crystal	symmetry	system	theory	remark	mean electron effective mass [electron masses]
Zn$_2$HgSe$_3$	P1, #1	-	rev-vdW-DF2	-	0.22
GeSe	R$\bar{3}$m, #166	two-dimensional (2D) nanosheet, 1-layer	TPSS	-	0.31
ZnGeSbP	I2$_1$2$_1$2$_1$, #24	-	HSE	doubtful	0.08
Ca$_3$Mg$_6$Sb$_2$PAs$_3$	P31m, #157	-	GGA-PBEsol	-	0.35
CaLa$_2$ZrO$_6$	R$\bar{3}$, #148	-	GGA-PBEsol	doubtful	2.81
Sb$_2$ScAlO$_6$	R3m, #160	-	r²SCAN+rVV10	-	0.50
Mg2CdZn2Se5	I-4m2	-	r²SCAN-L	-	0.16
Mg2NiBr6	C2/m	-	r²SCAN+D3(BJ)	doubtful	1.89
HfZr$_3$Se$_8$	R$\bar{3}$m, #166	two-dimensional (2D) nanosheet, N = 3 layers	GAM	-	0.36
InAl$_4$P$_4$As	R3m, #160	-	PBEsol+D3(BJ)	-	0.33
Ag$_2$CuVTe$_4$	P$\bar{4}$2m, #111	-	GGA-PBEsol	doubtful	1.58
β-Sn3N4	P63/m	-	MS2	-	0.08
GaAl2PSb2	Imm2	-	optB86b-vdW	-	0.18
Tl2HfBr2I4	C2/m	-	WC	-	1.12
CdGa$_2$SnO$_6$	C2/c, #15	-	LDA	-	0.23
LuBiO4	C2/c	-	HSEsol+SOC	-	0.32